Computed values

O vacancy near the interface of SiO2 on relaxed Si0.25Ge0.75(001), a-SiO2 side, 1.6 Å from interface 2, site with 2 Si nearest neighbors by DFT-HSE06 (remark: one site in one model; one charge is only metastable; this method missed its lab check) => +2/0 trap level above the valence band edge of amorphous SiO2 3.10 eV, E_CBM(a-SiO2) − ε(+2/0) 4.37 eV, (+1/0) charge transition level above the VBM of Si0.25Ge0.75 -2.45 eV, conduction band minimum of Si0.25Ge0.75 minus the (+1/0) charge transition level 3.28 eV, +1/0 trap level above the valence band edge of amorphous SiO2 1.93 eV, E_CBM(a-SiO2) − ε(+1/0) 5.54 eV
H_i near the amorphous-SiO2/β-Ga2O3(010) heterointerface, 0.0 Å into the β-Ga2O3 from interface 2, bonded to 1 O at charge +1, bonded to 1 Ga at charge -1 by DFT-HSE06 (remark: one site in one model; one charge is only metastable; the H stays a proton, with its electrons on the stack's own atoms; this method missed its lab check) => 0/-1 trap level above the valence band edge of amorphous SiO2 4.01 eV, E_CBM(a-SiO2) − ε(0/-1) 3.47 eV
ordinary Si-Si bond close to the interface of SiO2 with Si0.5Ge0.5(001) coherently strained to Si, 1.5 Å into the Si0.5Ge0.5 from interface 1, at a site bonded to 1 Ge + 1 O + 2 Si by DFT-HSE06 (remark: one site in one model; one charge is only metastable; this method missed its lab check) => 0/-1 trap level above the valence band edge of amorphous SiO2 4.85 eV, E_CBM(a-SiO2) − ε(0/-1) 2.62 eV